Compound, System, Functional, Remark, Core-level Hf 4f7/2 binding-energy shift (relative to the substrate's own line) [eV], Initial-state part of the Hf 4f7/2 shift (relative to the substrate's own line) [eV], Final-state (screening) part of the Hf 4f7/2 shift (relative to the substrate's own line) [eV]
"aminated monoclinic HfO2(001) (bridging NH2: 3.8 nm⁻², bridging OH: 3.8 nm⁻²)", "surface Hf atom (bonded to 6 O; 1.7 Å below the adsorbate-free surface's top heavy atom) beside reacted Sn(NMe2)4 (turned into C8H25N4Sn (with H from the slab, on Hf and N)), at a coverage of 0.95/nm²", r2SCAN ΔSCF on r2SCAN+rVV10 geometries, "its lab check passed, but had no case like this; the surface is metastable, as it has a lower form; other products may be lower; less sure for a transition metal in a compound", -0.44, -0.51, 0.07